formula & symmetry & method & mean distance from In to its 5 nearest neighbours [Å] \\
\hline
Ga3Al2InSb6 & Cm & r²SCAN & 3.059 \\